DFT results

formula; space group; system; functional; remark; result; measured
trigonal HfSnS4; P3m1; phosphorus-for-sulfur substitution (P_S) (site 3 of 4), P doping level: 25%; PBE+D3(BJ); doubtful; "total spin moment ms of the cell 0.091 μ_B; largest atomic spin magnetic moment 0.037 μ_B"; -
zeta′-Au5Sn; -; cadmium-for-tin substitution (Cd_Sn), substitution level 1/4; PBEsol; doubtful; energy of substitution 0.02 eV; -
monoclinic Ga2O3(1 0 0) surface; -; 11.9 Å thin film; PBEsol; -; "average nearest-neighbor distance ⟨dNN⟩ 1.867 Å; height difference between the highest and lowest nuclei in the film 10.05 Å; shortest interatomic distance d_min 1.831 Å"; -
rhombohedral ZnSiN2(11-20) surface; R3m; 6.2 Å thin film; PW91; -; calculated minimum direct band gap 1.544 eV; -
CaCo2P2; I4/mmm; (100) surface, 5.7 Å film; PBEsol; -; electron work function 4.05 eV; -
rock-salt CaSe; Fm-3m; neutral lithium interstitial (Li_i), 32-atom supercell; PBEsol; -; maximum host-atom displacement 0.247 Å; -
Ca2SbCl; P3m1; -; PBEsol; -; "a-axis length 4.572 Å; cell parameter along the c axis 7.289 Å; ρ_calc 2.987 g/cm^3; average nearest-neighbor distance ⟨dNN⟩ 2.866 Å; shortest interatomic distance d_min 2.714 Å"; -
CdInAlO4; Imma; N substituting for O (next to 1 Al, 1 Cd and 2 In), 1 in 16; HSE03; doubtful; calculated maximum gap around the Fermi energy 0.974 eV; -
defect chalcopyrite CdIn2Se4; -; -; PBE; -; heat of formation -0.58 eV/atom; -
orthorhombic PbSnO2; Imma; aluminum-for-tin substitution (Al_Sn), Al doping level: 25%; mBJ; -; "calculated maximum gap around the Fermi energy 1.251 eV; calculated ε(lowest unoccupied) − ε(highest occupied) 0.000 eV"; -
monoclinic PbSi5C6; Cm; -; rSCAN; -; hole eff. mass (directional harmonic avg.) 0.688 m_0; -
monoclinic Mo2SSe2Te; P21/m; -; PBE+D3(BJ); -; average volume per atom 20.6 Å³/atom; -
monoclinic W3MoS2Te6; Pm; -; rev-vdW-DF2; -; D(E) averaged from about 0.4 eV below to about 0.4 eV above EF 0.312 states/eV per atom; -
fluorite CdF2(1 1 0) surface; -; 15.2 Å thin film; PBE0@PBE; -; CBM depth below vacuum 3.67 eV; CdF2 (fluorite, Fm-3m): electron affinity 4 eV (single crystal, photoemission yield)
tetragonal CaMnFeAs2(1 0 0) surface; I-4m2; 3.8 Å thin film; PBEsol; doubtful; "height difference between the highest and lowest nuclei in the film 4.019 Å; shortest interatomic distance d_min 2.274 Å"; -
monoclinic SrLaPd4As4; C2/m; -; PET-OMat-S (machine-learned potential); without LO-TO splitting; highest optical phonon frequency at Γ 214 cm⁻¹; -